Computed values

silicon monotelluride [R-3m], two-dimensional crystal, 3 monolayers; HISS; near-Fermi-level density of states (DOS, window half-width ≈ 0.2 eV): 0.089 states/eV per atom
F6NaRh [Fm-3m], O_F center, x_O = 16.7%; r2SCAN meta-GGA (remark: doubtful: the average over energy may be far from the value at the Fermi level itself, and can even change the other way); near-Fermi-level density of states (DOS, window half-width ≈ 0.4 eV): 0.106 states/eV per atom
Pd12W [Im-3], Zn_Pd center, 1 of 24 replaced; r2SCAN meta-GGA; length of lattice vector a: 7.379 Å; average of the 11 shortest interatomic distances from the doping site: 2.744 Å; volume change per atom: -0.222 %
Ag3Mg4Sn [R-3m], (11-20) surface plane, 7.1 Å thick film; r2SCAN meta-GGA; ⟨d_NN⟩: 2.852 Å; film thickness t from the outermost nuclear positions: 5.313 Å; smallest interatomic separation: 2.774 Å
nickel(II) chloride [P63mc], two-dimensional crystal, 1-layer slab; DFT-LDA; largest local spin magnetic moment μ_spin: 1.409 μB; harmonic average of the effective mass of holes over crystal directions: 0.797 m0
BaGaIrO6 [P312], (11-20) surface plane, 5.2 Å thick film; r2SCAN meta-GGA; ionisation energy: 6.11 eV
Al3Au2Hf3Ir [P31m], Hf_Au× center, supercell size: 27 atoms, reference: pure elements; r²SCAN+SOC (remark: doubtful: it includes the strain energy of another functional's geometry); E_form: 3.98 eV
O2SrTl2 [R-3m], two-dimensional crystal, 3 monolayers; rVV10; energy of cleavage: 0.45 J m-2
ordered Ga0.375Al0.625As [Pmm2], Zn_Ga center (site 2 of 2), 1 of 6 replaced; r2SCAN meta-GGA; length of lattice vector a: 3.986 Å; unit-cell edge length b: 8.041 Å; unit-cell edge length c: 11.39 Å; average of the 4 shortest interatomic distances from the doping site: 2.449 Å; volume change per atom: -0.104 %
AuN2SbTi4 [P-6m2], v_N× center, 32-atom host supercell; optB86b-vdW; near-Fermi-level density of states (DOS, window half-width ≈ 0.4 eV): 0.741 states/eV per atom
A15 AuV3 [Pm-3n], Pt_Au center, 1 of 8 replaced; DFT (PBEsol); length of lattice vector a: 4.800 Å; average of the 12 shortest interatomic distances from the doping site: 2.655 Å; volume change per atom: -0.379 %
L12 Pt3Ti [Pm-3m]; HSE12s; near-Fermi-level density of states (DOS, window half-width ≈ 0.4 eV): 0.379 states/eV per atom
Co4Fe [I4/m]; WC; total magnetic moment per atom: 1.94 μ_B/atom [lab value: Fe0.2Co0.8 (alloy): saturation moment per atom 1.95 μB]
AlO6Sr2Zr [Fm-3m]; TASK; near-Fermi-level density of states (DOS, window half-width ≈ 0.4 eV): 0.481 states/eV per atom
Ba2CuGeSi2 [Fmmm], neutral Cu-on-Si antisite, 24-atom cell, from the pure elements; DFT (PBEsol); E_form: 1.43 eV
CrCo2 [Cmcm], (001) surface, 9.8 Å film; DFT (PBEsol) (remark: doubtful); near-Fermi-level density of states (DOS, window half-width ≈ 0.2 eV): 1.271 states/eV per atom; spin polarization near the Fermi level: -18.47 %; largest local spin magnetic moment μ_spin: 1.018 μB